Simulation summary

compound & space group & functional & E_f [eV/atom] \\
\hline
Ti2NbAl9 & Fmmm & rev-vdW-DF2 & -0.4 \\